DFT results

When monoclinic C13H9AgN4O3 (Cc) is calculated with r2SCAN+rVV10 shifted to the HSE06 gap, the calculated E_onset − Eg is 0.07 eV, the threshold energy for direct absorption of 10 per micrometer is 3.56 eV, the direct-transition absorption coefficient α(589 nm) is 0.00 per μm and the photovoltaic efficiency limit of a 0.5 μm film from direct optical transitions is 7.7 %.

We ran r2SCAN shifted to the HSE06 gap on CsCuSc2S4 (Cmcm) and found that its calculated E_onset − Eg is 0.12 eV, its threshold energy for direct absorption of 10 per micrometer is 2.83 eV, its direct-transition absorption coefficient α(589 nm) is 1.9 per μm and its photovoltaic efficiency limit of a 0.5 μm film from direct optical transitions is 20.0 %.

We ran r2SCAN+rVV10 shifted to the HSE06 gap on RbNaAsS3 (C2/m) and found that its calculated E_onset − Eg is 0.07 eV, its threshold energy for direct absorption of 10 per micrometer is 2.86 eV, its direct-transition absorption coefficient α(589 nm) is 0.00 per μm and its photovoltaic efficiency limit of a 0.5 μm film from direct optical transitions is 10.7 %.

We ran r2SCAN shifted to the HSE06 gap on rhombohedral Na6AmO6 (R-3) and found that its calculated E_onset − Eg is 0.04 eV, its threshold energy for direct absorption of 10 per micrometer is 3.25 eV, its direct-transition absorption coefficient α(589 nm) is 0.00 per μm and its photovoltaic efficiency limit of a 0.5 μm film from direct optical transitions is 5.7 %.